DFT results

We ran DFT (PBEsol) on an individual Sb atom on the (111) surface of Rh and found that its shortest distance to an Rh atom at the most stable adsorption site is 2.56 Å, its elevation above the unadsorbed surface's outermost atom at the energetically lowest site is 2.05 Å, its net Bader charge at the lowest-energy adsorption site is 0.47 e, its absolute Hirshfeld spin moment of the adatom at its most stable site is 0.00 μ_B and its energy cost of moving from the fcc to the hcp hollow is -0.008 eV.